DFT results

## ScTaS4 (P2, monoclinic)
r2SCAN results
electronic dielectric constant: 7.95
lowest optic-mode frequency ω_opt,min: 86 cm-1
top of the phonon spectrum at Γ with the LO–TO correction applied: 386 cm-1
largest principal refractive index: 3.08
maximum principal-axis Born charge Z* for Sc: 5.78 e

## B2O3 (Fdd2, orthorhombic)
r2SCAN results
electronic dielectric constant: 2.44
lowest optical phonon frequency ω_opt(Γ): 50 cm-1
top of the phonon spectrum at Γ with the LO–TO correction applied: 1627 cm-1

## K5BiMoO4 (P21, monoclinic)
r2SCAN results
electronic dielectric constant: 4.86
lowest optic-mode frequency ω_opt,min: 23 cm-1
top of the phonon spectrum at Γ with the LO–TO correction applied: 939 cm-1
frequency ω for in-phase motion of potassium and its periodic copies: 112 cm-1

## ZrTiS4 (P2/m)
r2SCAN results
electronic dielectric constant: 11.03

## NaSbF6 (R-3)
r2SCAN results
electronic dielectric constant: 1.86
lowest optical phonon frequency ω_opt(Γ): 77 cm-1
top of the phonon spectrum at Γ with the LO–TO correction applied: 700 cm-1

## Fr2NaAsI6 (Fm-3m, cubic)
r2SCAN results
electronic dielectric constant: 4.60

## LaAgO2 (R-3m, rhombohedral)
r2SCAN results
electronic dielectric constant: 4.48
lowest optical phonon frequency ω_opt(Γ): 84 cm-1
top of the phonon spectrum at Γ with the LO–TO correction applied: 614 cm-1

## BaSi2O5 (Pnma, orthorhombic)
r2SCAN results
electronic dielectric constant: 2.63
lowest optical phonon frequency ω_opt(Γ): 53 cm-1
top of the phonon spectrum at Γ with the LO–TO correction applied: 1175 cm-1

## AgSb2Se3Cl (P21/m, monoclinic)
r2SCAN results
electronic dielectric constant: 14.25

## sp-BeP2N4
r2SCAN results
electronic dielectric constant: 5.02
lowest optical phonon frequency ω_opt(Γ): 338 cm-1
top of the phonon spectrum at Γ with the LO–TO correction applied: 1065 cm-1

## LiMgSCl (Pmn21)
r2SCAN results
electronic dielectric constant: 3.03
lowest optical phonon frequency ω_opt(Γ): 79 cm-1
top of the phonon spectrum at Γ with the LO–TO correction applied: 452 cm-1

## Na3BO3 (P21/c, monoclinic)
PBEsol results
electronic dielectric constant: 2.51
lowest optical phonon frequency ω_opt(Γ): 70 cm-1
top of the phonon spectrum at Γ with the LO–TO correction applied: 1316 cm-1
inverse effective dielectric constant (1/ε∞ − 1/ε_0): 0.269

## K2Ta2NiAs4 (C222, orthorhombic)
r2SCAN results
electronic dielectric constant: 12.49

## CsRb2LuF6 (Fm-3m)
r2SCAN results
electronic dielectric constant: 1.99
lowest optical phonon frequency ω_opt(Γ): -104 cm-1
top of the phonon spectrum at Γ with the LO–TO correction applied: 515 cm-1

## Cs2YAcS4 (R-3m, rhombohedral)
r2SCAN results
electronic dielectric constant: 4.34
lowest optic-mode frequency ω_opt,min: 36 cm-1
maximum phonon frequency ω_max: 279 cm-1

## CaThF6 (P321, trigonal)
HSE06 results
electronic dielectric constant: 2.44
lowest optical phonon frequency ω_opt(Γ): -45 cm-1
top of the phonon spectrum at Γ with the LO–TO correction applied: 528 cm-1

## CaTa2O6 (P-31m, trigonal)
r2SCAN results
electronic dielectric constant: 3.97
lowest optical phonon frequency ω_opt(Γ): -30 cm-1
top of the phonon spectrum at Γ with the LO–TO correction applied: 760 cm-1

## NaAuO2 (C2/m, monoclinic)
HSE06 results
electronic dielectric constant: 4.04
lowest optical phonon frequency ω_opt(Γ): 108 cm-1
top of the phonon spectrum at Γ with the LO–TO correction applied: 704 cm-1

## KB2F7 (Pc)
r2SCAN results
electronic dielectric constant: 1.79

## HF (Cmc21, orthorhombic)
r2SCAN results
electronic dielectric constant: 1.77
lowest optical phonon frequency ω_opt(Γ): 74 cm-1
top of the phonon spectrum at Γ with the LO–TO correction applied: 3312 cm-1

## CuC2N3 (Cmcm)
r2SCAN results
electronic dielectric constant: 4.40

## PdSnS (Pca21, orthorhombic)
r2SCAN results
electronic dielectric constant: 22.97

## TaO(AsO4) (P212121, orthorhombic)
r2SCAN results
electronic dielectric constant: 3.60
lowest optical phonon frequency ω_opt(Γ): 42 cm-1
top of the phonon spectrum at Γ with the LO–TO correction applied: 1066 cm-1
average polar-mode frequency ⟨ω⟩: 205 cm-1

## CsKV2S6 (P1)
r2SCAN results
electronic dielectric constant: 6.17
lowest optic-mode frequency ω_opt,min: 38 cm-1
top of the phonon spectrum at Γ with the LO–TO correction applied: 541 cm-1
frequency ω for in-phase motion of potassium and its periodic copies: 76 cm-1